DFT results

P on Ge's site with added H near the interface of pseudomorphic Si0.5Ge0.5 on Si(001), 3.5 Å from interface 1 on the Si₀.₅Ge₀.₅ side | HSE06 hybrid DFT (remark: one site in one model; not checked against measurements) | binding energy (positive if bound) relative to a free H atom (charge +1 before and after): 0.61 eV
C replacing O, plus added H, near the interface of an amorphous SiO₂ layer on amorphous InGaZnO₄, in the amorphous SiO₂, 1.2 Å away from interface 1 | HSE06 hybrid DFT (remark: one site in one model; a nearby site is lower; a lower state of another sort isn't counted; includes a wider rearrangement of the stack; the passivant doesn't stay bonded at the defect; not checked against measurements) | binding energy (positive if bound) relative to a free H atom (charge +3 before and after): 4.11 eV